DFT results

Bi3TiSbO9 in No. 4 | DFT (r2SCAN) | ΔE(VB1–VB2): 0.00 eV
La8RuRhIr2 in No. 10 | DFT (r2SCAN) | resistivity–mean free path product along the worst axis: 29.0 ×10⁻¹⁶ Ω m²
MgRuO4 in No. 14 | DFT (r2SCAN) | magnetic moment: 0.00 μB/atom
C18H18Eu2N2O22 in No. 2 | r2SCAN+rVV10 shifted to the HSE06 gap | refractive index n at 33° from [100] (λ = 589 nm): 1.59 | RI at 589 nm (19° from the c axis): 1.75 | refractive index at 589 nm for light polarized at 21° to b: 1.81